DFT results

the reaction CH3CH(CH3)OH* → CH3CH(CH3)O* + H* on Ru(0001) precovered with 1.3 hfac per nm², 1.59 nm² cell, hfac: hexafluoroacetylacetonate; RPBE//rev-vdW-DF2 (remark: the barrier may be too high, as the path starts above the reactants' lowest state); forward activation barrier from the adsorbed reactant: 1.19 eV
bond-breaking step N2O* → NO* + nitrogen adatom on rhodium (111) with a preadsorbed PF3 density of 3.0 nm⁻², cell cross-section 1.01 nm^2; optB88-vdW//rev-vdW-DF2 (remark: the same calculation in rev-vdW-DF2 missed its lab check on clean surfaces' barriers; the saddle is mainly another motion than the bond's breaking); forward activation barrier from the adsorbed reactant: 0.18 eV; ETS − E(separately adsorbed products): 2.00 eV; transition-state energy referenced to the vapor-phase reactant: -0.39 eV; transition-state energy relative to that on the clean surface, both referenced to the gas phase: -0.01 eV
surface reaction Mo(CH2CHCHCH2)2(CH2CHCHCH)_ads → Mo(CH2CHCHCH2)2_ads + CH2CHCHCH_ads over Mo(110); RPBE//rev-vdW-DF2; forward activation barrier from the adsorbed reactant: 1.92 eV
reaction Ir(CH2CHCHCH2)(Cp)* → Ir(cyclo[CCHCHCHCH])(CH2CHCHCH2)* + H* on Ir(111) precovered with 5.6 CO per nm², cell cross-section 1.61 nm^2; RPBE//rev-vdW-DF2 (remark: the barrier may be too low, as DFT didn't follow the whole path; the reactant is unbound in this method, so this means little); forward activation barrier from the adsorbed reactant: 0.58 eV
reaction NiCp(NO)* → Ni(NO)* + (Cp)* on Al/Ni-terminated NiAl(110) precovered with 3.0 (Cp) per nm², cell cross-section 1.64 nm^2; r2SCAN+rVV10//rev-vdW-DF2 (remark: the same calculation in rev-vdW-DF2 missed its lab check on clean surfaces' barriers; a lower path may have been missed; only an estimate, as no saddle converged); forward activation barrier from the adsorbed reactant: 2.62 eV; transition-state energy referenced to the vapor-phase reactant: 0.67 eV